{"formula": "AuCsTe3", "sg": "C2/c, No. 15", "xc": "r²SCAN+rVV10", "electron density of states mass [m_e]": 1.1, "effective density of conduction states at 300 K [per cm³]": 3.1e+19, "distance to the next conduction band [eV]": 0.19, "hole mass [m_e]": 0.53, "hole density of states mass [m_e]": 1.1, "effective density of valence states at 300 K [per cm³]": 2.8e+19}
{"formula": "Sn2PaCs3S6", "sg": "C2/m, No. 12", "xc": "r²SCAN+rVV10", "electron density of states mass [m_e]": 10, "effective density of conduction states at 300 K [per cm³]": 7.9e+20, "distance to the next conduction band [eV]": 0.06, "hole mass [m_e]": 0.91, "hole density of states mass [m_e]": 2.1, "effective density of valence states at 300 K [per cm³]": 7.8e+19}
{"formula": "BiLi2KCl6", "sg": "R-3, No. 148", "xc": "r²SCAN+rVV10", "electron density of states mass [m_e]": 1.7, "effective density of conduction states at 300 K [per cm³]": 5.4e+19, "distance to the next conduction band [eV]": 0.62, "hole mass [m_e]": 4.1, "hole density of states mass [m_e]": 14, "effective density of valence states at 300 K [per cm³]": 1.3e+21}
{"formula": "FrClF4", "sg": "Immm, No. 71", "xc": "r2SCAN", "electron density of states mass [m_e]": 8.8, "effective density of conduction states at 300 K [per cm³]": 6.6e+20, "distance to the next conduction band [eV]": 0.02, "hole mass [m_e]": 10, "hole density of states mass [m_e]": 6.9, "effective density of valence states at 300 K [per cm³]": 4.6e+20}
{"formula": "BaLi2GeSe2S2", "sg": "C2, No. 5", "xc": "r2SCAN", "electron density of states mass [m_e]": 0.44, "effective density of conduction states at 300 K [per cm³]": 7.3e+18, "distance to the next conduction band [eV]": 2.15, "hole mass [m_e]": 0.97, "hole density of states mass [m_e]": 1.0, "effective density of valence states at 300 K [per cm³]": 2.5e+19}
{"formula": "SiPF", "sg": "R3m, No. 160", "xc": "r²SCAN+rVV10", "electron density of states mass [m_e]": 2.7, "effective density of conduction states at 300 K [per cm³]": 1.1e+20, "distance to the next conduction band [eV]": 0.74, "hole mass [m_e]": 1.0, "hole density of states mass [m_e]": 5.5, "effective density of valence states at 300 K [per cm³]": 3.3e+20}
{"formula": "LiPrO2", "sg": "P21/c", "xc": "r2SCAN", "electron density of states mass [m_e]": 2.3, "effective density of conduction states at 300 K [per cm³]": 8.6e+19, "distance to the next conduction band [eV]": 0.32, "hole mass [m_e]": 1.8, "hole density of states mass [m_e]": 2.5, "effective density of valence states at 300 K [per cm³]": 1e+20}
{"formula": "Pt3Mg2O8", "sg": "C2/m, No. 12", "xc": "r2SCAN", "electron density of states mass [m_e]": 4.1, "effective density of conduction states at 300 K [per cm³]": 2.1e+20, "distance to the next conduction band [eV]": 0.28, "hole mass [m_e]": 2.0, "hole density of states mass [m_e]": 2.5, "effective density of valence states at 300 K [per cm³]": 9.7e+19}
{"formula": "NiZnCs2F6", "sg": "R-3m, No. 166", "xc": "r²SCAN+U", "electron density of states mass [m_e]": 9.7, "effective density of conduction states at 300 K [per cm³]": 7.6e+20, "distance to the next conduction band of its spin [eV]": 0.04, "hole mass [m_e]": 6.2, "hole density of states mass [m_e]": 6.2, "effective density of valence states at 300 K [per cm³]": 3.9e+20}
{"formula": "calcite-type ferric borate", "xc": "r²SCAN+U", "electron density of states mass [m_e]": 31, "effective density of conduction states at 300 K [per cm³]": 4.3e+21, "distance to the next conduction band of its spin [eV]": 0.01, "hole mass [m_e]": 1.3, "hole density of states mass [m_e]": 3.1, "effective density of valence states at 300 K [per cm³]": 1.4e+20}
{"formula": "AlLa9Ge3S21", "sg": "R3, No. 146", "xc": "r2SCAN", "electron density of states mass [m_e]": 1.7, "effective density of conduction states at 300 K [per cm³]": 5.3e+19, "distance to the next conduction band [eV]": 0.07, "hole mass [m_e]": 2.0, "hole density of states mass [m_e]": 2.0, "effective density of valence states at 300 K [per cm³]": 7e+19}
{"formula": "Ba11Ta6S26", "sg": "P1", "xc": "r²SCAN+rVV10", "electron density of states mass [m_e]": 0.59, "effective density of conduction states at 300 K [per cm³]": 1.1e+19, "distance to the next conduction band [eV]": 0.45, "hole mass [m_e]": 1.4, "hole density of states mass [m_e]": 1.8, "effective density of valence states at 300 K [per cm³]": 6e+19}
{"formula": "Rb2PuF7", "sg": "C2/c", "xc": "r2SCAN", "electron density of states mass [m_e]": 15, "effective density of conduction states at 300 K [per cm³]": 1.4e+21, "distance to the next conduction band of its spin [eV]": 0.00, "distance to the conduction bottom of the other spin [eV]": 0.84, "hole density of states mass [m_e]": 25, "effective density of valence states at 300 K [per cm³]": 3.2e+21}
{"formula": "PuCaLiF8", "sg": "C2, No. 5", "xc": "r2SCAN", "electron density of states mass [m_e]": 15, "effective density of conduction states at 300 K [per cm³]": 1.5e+21, "distance to the next conduction band of its spin [eV]": 0.22, "distance to the conduction bottom of the other spin [eV]": 0.89, "hole mass [m_e]": 23, "hole density of states mass [m_e]": 12}
{"formula": "Al4CaS7", "sg": "Pmn21, No. 31", "xc": "r2SCAN", "electron density of states mass [m_e]": 0.93, "effective density of conduction states at 300 K [per cm³]": 2.3e+19, "distance to the next conduction band [eV]": 0.22, "hole mass [m_e]": 3.2, "hole density of states mass [m_e]": 9.0, "effective density of valence states at 300 K [per cm³]": 6.8e+20}
{"formula": "Fr2KScI6", "sg": "Fm-3m", "xc": "r²SCAN+rVV10", "electron density of states mass [m_e]": 6.8, "effective density of conduction states at 300 K [per cm³]": 4.5e+20, "distance to the next conduction band [eV]": 0.00, "hole mass [m_e]": 1.5, "hole density of states mass [m_e]": 5.9, "effective density of valence states at 300 K [per cm³]": 3.6e+20}